MnPS₃ (C2/m)
functional: r²SCAN+rVV10
remark: not the ground state
average layer-to-layer distance: 6.475 angstrom

(100) PbFCl-type ZrOS surface, 10.7 Å film
functional: PBE0
EA: 3.78 eV

WTeMo₂O₁₂ (P4)
functional: GGA-PBE
remark: doubtful: it includes the strain energy of another functional's geometry
alloy formation enthalpy from the P4cc parent compounds WMoO₆ and TeMoO₆: 3.938 meV atom⁻¹

GaAl₂PAs₂ (P3m1), neutral vacancy on the Ga sublattice, 24-atom cell
functional: GGA-PBEsol
remark: doubtful: the moment doesn't fit the electron count, so bands are partly filled on this k-mesh
net μ_spin per cell: 0.536 μB
maximum local spin moment: 0.115 μB